First-principles data

formula & symmetry & system & expt. & functional & remark & result \\
\hline
CaMnF4 & I4/mcm & Ba substituting for Ca, 1 in 4 & - & r²SCAN & - & total magnetic moment per cell 20 μ_B; maximum local spin moment 4.179 μ_B \\
(010)-oriented orthorhombic YSc3InN5 surface & Imm2 & 6.9 Å thin film & - & r²SCAN & doubtful: it includes the strain energy of another functional's geometry & surface formation energy 1.13 J m⁻² \\
trigonal In2TeSe & P3m1 & free-standing 2D crystal, 3-layer stack & - & PET-MAD-S 1.6+D3(BJ) (machine-learned potential) & - & cleavage energy 0.30 J m⁻² \\
(11-20)-oriented rhombohedral ScGaMgO4 surface & R3m & 5.0 Å thin film & - & PBE & - & IP 5.64 eV \\
B3 MgO & - & - & MgO (Fm-3m): bulk modulus = 162 GPa (300 K) & PET-MAD-S 1.6 (machine-learned potential) & - & K_0 122 GPa \\
GaBi & - & film with its surfaces parallel to the (110) planes, roughly 9 Å in thickness, outermost Bi sites occupied by Sb & - & r²SCAN & - & IP 4.61 eV \\
(010)-oriented orthorhombic TaWN2 surface & Pmc21 & 5.8 Å thin film & - & PBE & - & nearest-neighbor distance averaged over all atoms 2.124 angstrom; slab thickness between the outermost nuclei 4.132 angstrom; shortest nearest-neighbor distance 2.093 angstrom \\
InGaAl2S6 & Cm & - & - & PBE & doubtful: it includes the strain energy of another functional's geometry & formation energy referenced to the Cm phases of GaAlS3 and InAlS3 -22.85 meV per atom \\